{"compound": "orthorhombic GeSiO₄", "space_group": "Cmmm", "system": "+2% uniaxial strain along [100]", "method": "HSE06@PBE", "computed Eg [eV]": 4.93}
{"compound": "TaNbO5", "space_group": "P2/m", "method": "HSE06@PBE", "remark": "doubtful: the cells may differ in a second way, such as a distortion that only some of them made, so their differences needn't come from the stated change", "computed Eg [eV]": 3.77}
{"compound": "PtSe₂", "system": "2D sheet, +1% uniaxial strain in its plane, at right angles to a shortest lattice vector", "method": "PBEsol", "computed Eg [eV]": 1.31}
{"compound": "LaAgOS", "space_group": "P3m1", "method": "HSE06@PBE", "computed Eg [eV]": 1.32}